{"formula": "(100)-oriented CaMg₅Ga₂ surface", "sg": "Immm", "case": "10.1 Å thick", "xc": "BLYP", "remark": "doubtful", "density of states within about 0.2 eV of the Fermi level [states/eV per atom]": 0.410}
{"formula": "(100)-oriented Zr₈Cu surface", "sg": "I4/mmm", "case": "4.7 Å thick", "xc": "r²SCAN", "density of states within about 0.2 eV of the Fermi level [states/eV per atom]": 1.518}
{"formula": "Sr3Pd2Ge4", "case": "(110) film, about 8 Å thick (on the ordered crystal's own axes)", "xc": "r²SCAN", "density of states within about 0.2 eV of the Fermi level [states/eV per atom]": 0.587}
{"formula": "(110)-oriented W₅Mo surface", "sg": "P4/mmm", "case": "4.5 Å thick", "xc": "PBEsol", "remark": "doubtful", "density of states within about 0.2 eV of the Fermi level [states/eV per atom]": 0.924}